Calculations on Ti4Nb4W4CoCu3 (space group P-43m, No. 215) with HISS yield a calculated energy band gap of 0.00 eV.
Calculations on Ca3W2O7 (space group I4/mmm, No. 139) with PBEsol yield a calculated energy band gap of 0.00 eV.
With WC, we obtain for LuSiO (space group R-3m) (+1.12% shear strain between [11-20] and [1-100]) a calculated energy band gap of 0.59 eV.
Calculations on PbN3Cl (space group P21/m, No. 11) with evGW0@PBEsol yield a calculated energy band gap of 4.25 eV.
Calculations on Tl2MnSnTe4 (space group I-42m, No. 121) (-2% biaxial strain in the (001) plane) with PBEsol yield a calculated energy band gap of 0.00 eV.
With r2SCAN, we obtain for B2SbAs (space group Cm, No. 8) (+3% uniaxial strain along [100]) a calculated energy band gap of 0.60 eV.
Calculations on Sc2CrNi9 (space group P4/mmm, No. 123) with PBEsol+SOC yield a calculated energy band gap of 0.00 eV.
Calculations on CdHgZn3Te5 (space group R3m, No. 160) with LDA yield a calculated energy band gap of 0.42 eV.